- zinc blende Ga0.75Sc0.25N with Gd on 2.08% of the cation sites, stress-free, one quasi-random Ga35Sc12GdN48 cell: r²SCAN (remark: not checked against measurements) a-axis length 4.610 angstrom
- cleavage of the Si–O bond by aqueous F⁻ in the Si(OSiH3)2(OH)-OSiH3 cluster model of SiO2, plus 3 explicit H2O, etchant conc. 1 M, proceeding associatively: ωB97M-V/SMD//B3LYP-D4 (remark: this method missed its lab check) gas-phase ΔE_el part of the activation Gibbs energy at 25 °C -101.0 kJ/mol, implicit solvation contribution to the free energy barrier at 25 °C 91.0 kJ/mol, zero-point vibrational energy (ZPVE) contribution to the Gibbs energy of activation at 25 °C 15.6 kJ/mol, thermal correction to ΔH‡ at 25 °C (ZPE not included) -7.8 kJ/mol, −TΔ‡S (25 °C) 76.1 kJ/mol
- Rh_Ta substitutional defect in amorphous Ta36Si14N50, arithmetic mean over sites: RPBE on r2SCAN geometries (remark: not checked against measurements; a learned potential made the glass; only 1 site gave a value; sites were chosen for an easy hop of the host's atom) migration barrier into a neighboring Ta vacancy 1.52 eV
- the gas-phase dissociation NbO(OMe)3 → Nb(OMe)3 + O: r2SCAN-D4//ωB97X-D3(BJ) (remark: not checked against measurements) BDE at 0 K 8.02 eV
- 4H-SiC in P63mc, Zr on Si's site, 4H polytype, charge 0, on the Si site with 4 C at 1.88 to 1.89 Å, atom: C with 3 Si at 1.84 to 1.85 Å and 1 Zr at 2.11 Å, 2.1 Å from the defect: PBEsol ΔSCF on r2SCAN geometries (remark: such values missed their lab check) C 1s binding energy shift with respect to the corresponding site in the pristine bulk -0.62 eV, C 1s core-level shift with respect to the site-averaged pristine bulk value -0.64 eV
- reaction CHC* → CH* + C* on Co/Si-terminated CoSi(100) precovered with 12.8 Si per nm², A = 1.17 nm²: harmonic transition-state theory on RPBE//rev-vdW-DF2 (remark: the surface itself rearranges; the barrier may be too high, as the path starts above the reactants' lowest state; the products may have a lower form, or attract) log10 k_b (s⁻¹ per site, unit coverages) at 300 °C 5.3
- Mg/Si co-substituted wurtzite Al0.75Sc0.25N with cation-site fractions of 2.08% Mg and 2.08% Si, zero stress, one Al34Sc12SiMgN48 special quasirandom structure (SQS), single-domain: r2SCAN+rVV10 (remark: not checked against measurements) 33 component of the piezoelectric stress tensor e 2.17 C/m2, 31 component of the piezoelectric stress tensor e -0.70 C/m2, 15 component of the piezoelectric stress tensor e -0.28 C/m2, piezoelectric stress constant e31,f of a clamped thin film -1.81 C/m2
- CaSnO3 in the ilmenite (FeTiO3-type) structure, cell relaxed at zero pressure: HSE06 on r2SCAN+rVV10 geometries (remark: not checked against measurements; the ilmenite-type cell's phonons weren't tested) energy with the perovskite phase taken as zero -1.8 meV per formula unit